Calculated properties

SevenNet-l3i5 (machine-learned potential) run on In4Al3As4Sb3 (Imm2), neutral Al vacancy (site 1 of 3), 28-atom cell, from the pure elements finished: defect formation energy = 1.8 eV
r²SCAN-L run on SnZnGe2O6 (#146), Vac_{O} (q = 0) center (2-fold site), 40-atom cell, from the pure elements (remark: doubtful: it includes the strain energy of another functional's geometry) finished: defect formation energy = 2.6 eV
DFT-r2SCAN run on YZr5N6 (#12), Vac_{Zr} (q = 0) center (site 3 of 3), 36-atom cell, from the pure elements finished: defect formation energy = 2.9 eV
DFT (LDA) run on InGaAl4Sb6 (#6), Ga_{Sb} (q = 0) center (site 4 of 6), 48-atom cell, from the pure elements (remark: doubtful: it includes the strain energy of another functional's geometry) finished: defect formation energy = 1.8 eV
DFT-PBEsol run on Ga4NP2As (P3m1), neutral As vacancy, 32-atom cell, from the pure elements finished: defect formation energy = 2.3 eV
MS-B86bl run on Ba4SrSn3O12 (#229), Sr_{Ba} (q = 0) center, 40-atom cell, from the pure elements (remark: doubtful: it includes the strain energy of another functional's geometry) finished: defect formation energy = 0.3 eV
r²SCAN+rVV10 run on In5Ga3P8 (#8), Vac_{In} (q = 0) center (site 3 of 5), 32-atom cell, from the pure elements (remark: doubtful: it includes the strain energy of another functional's geometry) finished: defect formation energy = 4.6 eV
N12 run on Sc2GeSe4 (#160), Vac_{Sc} (q = 0) center (site 2 of 2), 28-atom cell, from the pure elements (remark: doubtful: it includes the strain energy of another functional's geometry) finished: defect formation energy = 3.7 eV
r²SCAN+SOC run on Ca2Cu4GaSi3 (#115), Vac_{Ca} (q = 0) center, 30-atom cell, from the pure elements finished: defect formation energy = 3.8 eV
r²SCAN+D3(BJ) run on La2IrRhP2O2 (#115), Vac_{O} (q = 0) center (site 1 of 2), 32-atom cell, from the pure elements finished: defect formation energy = 5.7 eV
DFT-PBEsol run on MoSiC2 (#160), C_{Mo} (q = 0) center, 28-atom cell, from the pure elements finished: defect formation energy = 2.0 eV
DFT-r2SCAN run on Pt4Pd3Ni (#12), Vac_{Pt} (q = 0) center (next to 3 Ni, 5 Pd and 4 Pt), 32-atom cell, from the pure elements finished: defect formation energy = 1.2 eV
DFT-HSE06 run on CsMg4PAs2 (#123), P_{i} (q = 0) center, 32-atom cell, from the pure elements (remark: doubtful: it includes the strain energy of another functional's geometry) finished: defect formation energy = 2.4 eV
SevenNet-l3i5 (machine-learned potential) run on NaSrRhF6 (#149), O_{i} (q = 0) center, 27-atom cell, from the pure elements finished: defect formation energy = 1.3 eV
DFT-r2SCAN run on YWN3 (R3c), neutral W-on-Y antisite, 40-atom cell, from the pure elements finished: defect formation energy = 6.3 eV
DFT-r2SCAN run on Pb2CdSeTe2 (#156), O_{i} (q = 0) center, 24-atom cell, from the pure elements finished: defect formation energy = -0.8 eV
DFT-PBEsol run on Au14AgAl (P4/mmm), neutral Au vacancy (site 3 of 5), 32-atom cell, from the pure elements finished: defect formation energy = 0.7 eV
DFT-HSE06 run on Hf2Ti3Rh (#166), Ti_{Hf} (q = 0) center, 24-atom cell, from the pure elements (remark: doubtful: it includes the strain energy of another functional's geometry) finished: defect formation energy = 0.3 eV
MACE-MPA-0 (machine-learned potential) run on MgPb3S4 (R-3m), neutral Pb vacancy (site 1 of 2), 32-atom cell, from the pure elements finished: defect formation energy = 1.5 eV
r²SCAN+D3(BJ)-ATM run on Y3AgGa12 (P4/mmm), neutral Ag-on-Y antisite (site 1 of 2), 32-atom cell, from the pure elements (remark: doubtful: it includes the strain energy of another functional's geometry) finished: defect formation energy = 3.6 eV
SevenNet-0 (machine-learned potential) run on Zr3NbSi4C8 (#6), Vac_{Si} (q = 0) center (site 4 of 4), 32-atom cell, from the pure elements finished: defect formation energy = 4.1 eV
DFT-HSE06 run on Ti2Si2MoC5 (R3m), neutral Ti-on-Si antisite (site 2 of 2), 40-atom cell, from the pure elements (remark: doubtful: it includes the strain energy of another functional's geometry) finished: defect formation energy = -0.2 eV
optB86b-vdW run on HfTaFe4 (#216), Vac_{Ta} (q = 0) center, 24-atom cell, from the pure elements (remark: doubtful: it includes the strain energy of another functional's geometry) finished: defect formation energy = 3.0 eV
DFT-r2SCAN run on Hf2Pt3Pd3 (#194), Vac_{Hf} (q = 0) center (site 1 of 2), 32-atom cell, from the pure elements finished: defect formation energy = 6.4 eV
MACE-MPA-0 (machine-learned potential) run on beta-KP2SbSe6, Vac_{Se} (q = 0) center (site 3 of 6), 40-atom cell, from the pure elements finished: defect formation energy = 0.7 eV
PET-OMat-S (machine-learned potential) run on Li4OsH6 (#167), Os_{Li} (q = 0) center (6-fold site), 44-atom cell, from the pure elements finished: defect formation energy = 4.3 eV
DFT-PBEsol run on Sr5Ge2Sb (#69), Vac_{Ge} (q = 0) center, 32-atom cell, from the pure elements finished: defect formation energy = 2.4 eV
MS0 run on Sr2CuF6 (#64), Vac_{Sr} (q = 0) center, 36-atom cell, from the pure elements (remark: doubtful: it includes the strain energy of another functional's geometry) finished: defect formation energy = 12.1 eV
DFT-PBEsol run on La2Pt4AlGe3 (#115), Vac_{La} (q = 0) center, 30-atom cell, from the pure elements finished: defect formation energy = 4.5 eV
r²SCAN+D3(BJ) run on HSbS2 (P-1), neutral Sb vacancy, 32-atom cell, from the pure elements finished: defect formation energy = 2.8 eV
DFT (LDA) run on CaFe2SiP (#107), Vac_{Ca} (q = 0) center, 25-atom cell, from the pure elements (remark: doubtful: it includes the strain energy of another functional's geometry) finished: defect formation energy = 5.2 eV
r²SCAN+rVV10 run on Na4BrI3 (Pm-3m), neutral Na-on-Br antisite, 32-atom cell, from the pure elements (remark: doubtful: it includes the strain energy of another functional's geometry) finished: defect formation energy = 5.0 eV